- gas-phase reaction Ga(mmp) → Ga + mmp, mmp: 1-methoxy-2-methyl-2-propoxo: PBE0-D3(BJ) shortest Ga-O distance to the leaving ligand in the reactant 1.841 Å, longest Ga-O distance to the leaving ligand in the reactant 2.495 Å, total Wiberg-Mayer bond order to the leaving ligand 1.06, relaxed force constant of the bond that breaks 240 N/m, Bader charge on the leaving ligand in the reactant -0.69 e, electronic dissociation energy to unrelaxed fragments 435 kJ/mol